Simulation summary

Crystal; Case; Functional; Remark; Isotropic ¹³⁹La hyperfine coupling a [MHz]; Axial ¹³⁹La hyperfine coupling b (A∥ = a + 2b) [MHz]
A-La2O3; Zr_La-Hf_La, charge +1, spin 1/2, about Cs symmetry, nucleus: La with 7 O at 2.39 to 2.65 Å, 4.0 Å from the atom with the most spin, mean of 2 alike; DD-PBE0 on HSE06 geometries; "this charge is never the stable one; the isotropic part lacks core polarization"; 19.5; 0.49